First-principles data

compound, symmetry, case, theory, remark, result
tetragonal HgPd₅Se, "P4/mmm, tetragonal", -, r²SCAN, -, density of states within about 0.4 eV of the Fermi level 0.351 states/eV per atom
monoclinic Pt₈Co₃Fe₅, "Pm, monoclinic", "substitutional Ru impurity at the Fe site (Ru_{Fe}) (site 3 of 5), 1 in 10", GGA-PBEsol, -, density of states within about 0.4 eV of the Fermi level 0.937 states/eV per atom; spin polarisation near the Fermi level -35.48 %; net spin moment of the cell 42.6 μB; largest spin moment on one atom 3.016 μB
Zr3Pd4, R-3, "Cu substituting for Pd (site 2 of 3), 1 in 16", rev-vdW-DF2, -, density of states within about 0.4 eV of the Fermi level 0.789 states/eV per atom
rock-salt CdO, -, "substitutional Na impurity at the Cd site (Na_{Cd}), 3.7% Na", v2-sregTM, -, density of states within about 0.4 eV of the Fermi level 0.407 states/eV per atom
rhombohedral Cr₇W, "R3̄m, rhombohedral", "neutral H interstitial (Hᵢ), 32-atom cell", r2SCAN+rVV10, doubtful, density of states within about 0.4 eV of the Fermi level 0.255 states/eV per atom; net spin moment of the cell 0.029 μB; largest spin moment on one atom 2.014 μB
orthorhombic NiPt₆Co₅, "Immm, orthorhombic", -, GGA-PBEsol, -, density of states within about 0.4 eV of the Fermi level 1.199 states/eV per atom; spin polarisation near the Fermi level -49.92 %; largest spin moment on one atom 1.878 μB
Ta3Ir5, Cmmm, "Ni substituting for Ir (site 1 of 3), 1 in 20", GGA-PBEsol, -, density of states within about 0.4 eV of the Fermi level 0.710 states/eV per atom
tetragonal Rh₄ScLa₂P₃, "P4̄m2, tetragonal", "neutral Sc on the Rh site (Sc_{Rh}) (site 1 of 3), 30-atom cell", HSE, -, density of states within about 0.4 eV of the Fermi level 0.347 states/eV per atom